With r2SCAN+rVV10, we obtain for polar orthorhombic (Pca2_1) HfO2, Si on 6.25% of cation sites, dopants filling adjacent cation planes in turn, planes normal to the polar phase's c axis (σ = 0, Hf30Si2O64 simulation cell, monodomain, direction 1 = longest axis, direction 3 = +P defined from the fluorite structure) (remark: not checked against measurements) a piezoelectric stress constant e33 of -1.36 C m⁻², a piezoelectric stress constant e31 of -2.01 C m⁻², a piezoelectric stress constant e32 of -1.30 C m⁻², a piezoelectric stress constant e15 of -0.33 C m⁻² and a piezoelectric stress constant e24 of 0.55 C m⁻².